First-principles data

formula  symmetry  system  functional  E_f [eV]
MgSb2Te4  R-3m  neutral Te vacancy, Te-rich  r²SCAN+rVV10  1.84
chalcopyrite AgAlS2  -  neutral V_Ag, Ag-rich  r²SCAN+rVV10  1.30
CdTe3Zn2  Cc  neutral V_Zn, Zn-rich  r2SCAN  2.59
IrMgO4  P2/c  neutral V_O, O-rich  PBEsol  2.45
MgNiO4Si  Pnma  neutral V_Ni, Ni-rich  r²SCAN+U  4.83
Ba2NbNpO6  C2/m  neutral V_O, O-rich  r2SCAN  6.39
Lu3Pd  Pnma  neutral V_Pd, Pd-rich  r2SCAN  2.59
HgThN  P4/nmm  neutral N vacancy, N-rich  r2SCAN  3.30